Computed values

Q: What does r²SCAN-D4//ωB97X-D3(BJ) give for the gas-phase reaction C6H5NH2 + SiF(OSiH3)3 → HF + Si(OSiH3)3(NHC6H5) (second reactant: a molecular model of a fluoride; surface modeled: silica) (remark: not checked against measurements)?
A: The enthalpy of reaction at 298 K is 78.4 kJ mol⁻¹.

Q: What does ωB97M-V//ωB97X-D3(BJ) give for the gas-phase formation of RhH(CO)₂ and CH₂CHCH₂SiH₂SiH₃ from Rh(CH₂CHCH₂)(CO)₂ and Si₂H₆ via ligand exchange (remark: not checked against measurements)?
A: The enthalpy of reaction at 298 K is 110.7 kJ mol⁻¹, the reaction Gibbs free energy (T = 100 °C, p = 1 bar) is 93.6 kJ mol⁻¹, the reaction Gibbs free energy (T = 200 °C, p = 1 bar) is 89.3 kJ mol⁻¹, the reaction Gibbs free energy (T = 300 °C, p = 1 bar) is 85.0 kJ mol⁻¹ and the reaction Gibbs free energy (T = 400 °C, p = 1 bar) is 80.8 kJ mol⁻¹.

Task: estimate the optB88-vdW//PBE0-D3(BJ) result for the gas-phase reaction cymene → cyclo[C(C(CH2)(CH3))CHCHC(CH3)CHCH] + H2 (cymene: p-cymene) (remark: not checked against measurements).
Answer: reaction enthalpy at 298 K 98.6 kJ mol⁻¹

Q: What does r²SCAN-D4//ωB97X-D3(BJ) give for the gas-phase protolysis Pt(acac)2 + HCOOH → Pt(HCOO)(acac) + Hacac (Hacac: acetylacetone (enol), acac: acetylacetonate) (remark: the same calculation in ωB97M-V missed its lab check on transition metals' reaction enthalpies)?
A: The enthalpy of reaction at 298 K is 58.6 kJ mol⁻¹.

Task: estimate the rev-vdW-DF2//PBE0-D3(BJ) result for the gas-phase reaction Ta(CH3O)5 → Ta(CH3O)4 + CH3O (remark: not checked against measurements).
Answer: reaction enthalpy at 298 K 415.8 kJ mol⁻¹

Q: What does r²SCAN+rVV10//PBE0-D3(BJ) give for the gas-phase reaction OCHNCO → NHCO + CO (remark: not checked against measurements)?
A: The reaction enthalpy at 298 K is 30.3 kJ mol⁻¹.

Task: estimate the ωB97M-V//PBE0-D3(BJ) result for the gas-phase reaction TaCl5 + NH3 → TaCl4(NH2) + HCl (remark: not checked against measurements).
Answer: reaction enthalpy at 298 K 11.5 kJ mol⁻¹, reaction Gibbs energy, ΔrG, at T = 298 K and p = 1 bar 11 kJ mol⁻¹, reaction Gibbs energy, ΔrG, at T = 500 K and p = 1 bar 10 kJ mol⁻¹ and reaction Gibbs energy, ΔrG, at T = 700 K and p = 1 bar 8 kJ mol⁻¹

Q: What does r²SCAN+rVV10//PBE0-D3(BJ) give for the gas-phase reaction Hf(CH3O)(MeCp)2(CH3) → Hf(HCHO)(MeCp)2 + CH4 (remark: not checked against measurements)?
A: The reaction enthalpy at 298 K is 97.5 kJ mol⁻¹.

Task: estimate the CCSD(T)//PBE0-D3(BJ) result for the gas-phase reaction GaCl2(NEt2) → GaCl2(NHEt) + C2H4 (remark: not checked against measurements).
Answer: reaction enthalpy at 298 K 74.3 kJ mol⁻¹

Q: What does ωB97M-V//ωB97X-D3(BJ) give for the gas-phase reaction MoOCl4 + Si(NH2)(OSiH3)3 → MoO(NHSi(OSiH3)3)Cl3 + HCl (second reactant: a molecular model of an amino group on oxide; surface modeled: silicon oxynitride) (remark: not checked against measurements; the new group bends back onto the metal, which a surface may not allow)?
A: The enthalpy of reaction at 298 K is -29.6 kJ mol⁻¹, the reaction Gibbs free energy (T = 100 °C, p = 1 bar) is -1.7 kJ mol⁻¹, the reaction Gibbs free energy (T = 200 °C, p = 1 bar) is 5.3 kJ mol⁻¹, the reaction Gibbs free energy (T = 300 °C, p = 1 bar) is 12.0 kJ mol⁻¹ and the reaction Gibbs free energy (T = 400 °C, p = 1 bar) is 18.5 kJ mol⁻¹.

Task: estimate the ωB97M(2)//PBE0-D3(BJ) result for the gas-phase reaction PF3 + NH3 → PF2(NH2) + HF (remark: not checked against measurements).
Answer: reaction enthalpy at 298 K 49.2 kJ mol⁻¹

Task: estimate the PBE0-D3(BJ) result for the gas-phase reaction Ti(NEtMe)4 → TiH(NEtMe)3 + MeN=CHMe (remark: not checked against measurements).
Answer: reaction enthalpy at 298 K 178.4 kJ mol⁻¹ and reaction entropy at 298 K and 1 bar 169 J/(mol K)